Simulation summary

We ran DFT-PBE on a (100) film of PtSi (about 11 Å thick) and found that its work function φ is 5.01 eV.
We ran DFT-PBEsol on ZrCuSiAs (P4/nmm) and found that its volume per atom is 15.7 Å^3/atom.
When Si3GeN4O2 (P1) is calculated with DFT-PBE (remark: doubtful: it includes the strain energy of another functional's geometry), the formation enthalpy is -1.34 eV atom⁻¹.
When NbPO5 (P4/nmm) is calculated with MACE-MPA-0 (machine-learned potential), the shear modulus (VRH average) is 53.59 GPa, the VRH-averaged elastic modulus E is 134.8 GPa, the elastic modulus C11 is 255.4 GPa, the elastic modulus C12 is 69.69 GPa, the elastic modulus C13 is 41.86 GPa and the elastic modulus C33 is 104.3 GPa.
We ran DFT-PBE on the (010) surface of Ti2IrCo2Al (Amm2) (7.5 Å film) and found that its work function φ is 3.96 eV.
When ScNbO4 (C2/c) is calculated with DFT-PBE, the average distance from Nb to its 4 nearest neighbors is 1.901 Å.
We ran DFT-HSE06 on the (010) surface of Bi4S3Te3 (Cm) (8.4 Å film) and found that its electron affinity χ is 3.81 eV.
When the neutral Fe self-interstitial in LaFeSi (P4/nmm) (24-atom cell, from the pure elements) is calculated with DFT-r2SCAN, the defect formation energy is 2.32 eV.
We ran DFT-PBEsol on the (11-20) surface of alpha-NiS (5.1 Å film) and found that its surface formation energy is 0.66 J/m^2.
We ran DFT-PBEsol on the (001) surface of RuNi2Cu2 (C2/m) (4.1 Å film) and found that its surface formation energy is 2.15 J/m^2.
When a neutral missing O atom in low cristobalite (SiO2) (24-atom cell) is calculated with DFT-PBEsol, the theoretical maximum bandgap in the neighbourhood of the Fermi energy is 5.567 eV and the theoretical HOMO-LUMO energy gap ΔE_HL is 5.567 eV. Experimentally, undoped SiO2 (phase not stated) has a band gap of 9.0 eV (300 K).
When the (11-20) surface of GeS (R3m) (7.5 Å film) is calculated with DFT-PBE (remark: doubtful: the cells may differ in a second way, such as a distortion that only some of them made, so their differences needn't come from the stated change), the theoretical energy band gap is 1.09 eV. As measured, bulk GeS (Pnma) has a band gap of 1.8 eV (300 K).